Calculated properties

With DFT-PBEsol, we obtain for the magnesium cadmium mercury telluride MgCd2HgTe4 (space group Cm) (+2.4% axial strain in the [001] direction) a longest distance from Te to its first shell of neighbours of 2.834 Å and a mean transverse strain of -0.795 %. With DFT-r2SCAN, we obtain for CdHgZnTe3 (space group Imm2) a longest distance from Te to its first shell of neighbours of 2.833 Å. Calculations on ordered ZnSe0.5Te0.5 (space group P2) (-1.2% equibiaxial strain in (100)) with DFT-PBEsol yield a longest distance from Te to its first shell of neighbours of 2.663 Å and a strain normal to the (100) plane of 1.040 %. With PBE+D3(BJ), we obtain for ordered MoSe0.75Te1.25 (space group Pm) (-1% equibiaxial strain in (001)) a longest distance from Te to its first shell of neighbours of 2.794 Å and a strain normal to the (001) plane of 1.295 %.